Computed values

According to scalar-relativistic r²SCAN, an isolated pair of neutral C and Cl atoms (lowest electronic state found) has an ε_HOMO(R = 0.8 Å) of -3.93 eV, an ε_HOMO(R = 0.9 Å) of -3.62 eV, an ε_HOMO(R = 1 Å) of -3.58 eV, an ε_HOMO(R = 1.1 Å) of -3.68 eV, an ε_HOMO(R = 1.2 Å) of -3.87 eV and an ε_HOMO(R = 1.3 Å) of -4.13 eV.
According to r²SCAN, an O atom (bonded to 2 Ga and 1 Zn; 2.95 Å from the defect) at interstitial H (charge -1; as H on metal; nearest metals In at 1.8 Å, Ga at 3.0 Å, Ga at 3.0 Å, In at 3.0 Å and Zn at 3.1 Å) in a-InGaZnO4 at a low density of 4.75 g/cm³ (remark: such values missed their lab check; a learned potential made the glass; usually not the lowest form at this charge) has a ¹⁷O quadrupole coupling constant (C_Q) of 6.04 MHz and a η (EFG) of 0.76.
According to RPBE ΔSCF on r²SCAN+rVV10 geometries, a surface Ru atom (bonded to 6 Al and 4 Ru, and to N of the adsorbate; 0.1 Å above the adsorbate-free surface's top heavy atom) beside intact adsorbed pyridine on bare RuAl(110) (coverage 1.00 per nm²) (remark: its lab check passed, but had no case like this; its calibration, in a metal, may not carry over) has a Ru 3d5/2 core-level binding energy relative to EF (calibrated against one experimental peak) of 278.91 eV.
At the a collision-limit estimate on ωB97M(2)//PBE0-D3(BJ) with Lindemann falloff level, the gas-phase reaction Ni(acac)2 → Ni(acac) + acac (acac: acetylacetonate) (remark: not checked against measurements; a ground state's spin is unsure) shows an upper bound on the rate constant as log10(k/s⁻¹), 300 °C, 100 Pa N2 of -12.2.
At the LDA on r²SCAN+rVV10 geometries level, a free-standing (111) film of 5 cation layers cut from polar orthorhombic (Pca21) Hf0.5Zr0.5O2 (polar axis c, Hf and Zr in alternate planes, with 4 H2O taken up on each face per 45 Å² cell) (remark: not checked against measurements) shows a parent bulk phase energy with the monoclinic (P21/c) bulk set to zero of 43.3 meV per cation.
At the r²SCAN with a full core hole level, an O atom (of a hydroxyl; neighbours Ga at 1.92 Å (which has 5 O), In at 2.14 Å (6 O), In at 2.25 Å (6 O); H at 1.021 Å; 1.02 Å from the defect) at interstitial H (charge +1; as a hydroxyl; nearest metals Ga at 2.4 Å, In at 2.5 Å, Ga at 2.5 Å, In at 2.5 Å and In at 2.6 Å) in amorphous oxide of In and Ga in the atomic ratio 3:1 (remark: such values missed their lab check; a learned potential made the glass; the structure isn't a minimum in HSE06) shows an O K-edge XAS onset shift vs. the same atom in the defect-free structure of 1.98 eV and a shift of the intensity-weighted mean energy of the O K-edge absorption vs. the same atom with the defect absent of 0.98 eV.
At the r²SCAN-D4//ωB97X-D3(BJ) level, the gas-phase dissociative electron attachment e⁻ + NEtMe2 → CH2NMe2 + CH3⁻ (parent molecule: ethyldimethylamine) (remark: not checked against measurements) shows an Eth (thermochemical, 0 K) of 3.19 eV.
At the r²SCAN-D4//ωB97X-D3(BJ) level, the formation of the Ge(NCO)3⁺/NCO⁻ ion pair in electron collisions with free Ge(NCO)4 molecules (remark: not checked against measurements) shows an Eth (thermochemical, 0 K) of 8.73 eV.
At the rev-vdW-DF2 level, the band of the antisymmetric Si-C stretch of CH3 bonded to Si (mixed with the rock of CH3 bonded to Si; symmetric Si-N stretch of NH bonded to two Si; the higher in wavenumber of 2 such; one mode per cell) at the reacting site after the step N-H* + SiMe3(NMe2) → N-SiMe3* + HNMe2 on α-cristobalite SiO2(101) with 4.9 NH2 per nm² (1.6 nm² cell) (remark: such values missed their lab check in r2SCAN+rVV10; one of several forms of this termination; the product may have lower forms) shows a harmonic frequency ω of 706 cm⁻¹.
At the r²SCAN+rVV10 level, the reaction aniline → C6H6N* + H* (by C-H scission, with the H going to the surface's N) on pristine (100) surface of TiN (1.16 nm² surface unit cell) (remark: not checked against measurements) shows an E(adsorbed products) − E(separated reactants) of -0.03 eV.
According to DD-RSH-CAM, interstitial Ru in zinc-blende InSb [F-43m] (remark: an unsure finite-size correction; a lower state may be missing; spin-orbit coupling matters here, and is left out; a less sure level; less sure for a partly filled d or f shell; the guest may have taken a host atom's site; this method missed its lab check) has a donor level (+/0) above Ev of 0.14 eV and a donor level (+/0) below Ec of 0.29 eV.
At the r²SCAN+rVV10 level, wz-ZnO (single-domain (0001) epitaxial film, 0% in-plane biaxial strain) (remark: not checked against measurements) shows a piezoelectric stress constant e33 of 1.33 C/m2, a piezoelectric stress constant e31 of -0.67 C/m2, a piezoelectric stress constant e15 of -0.53 C/m2 and a clamped-film piezoelectric coefficient e31,f of -1.38 C/m2.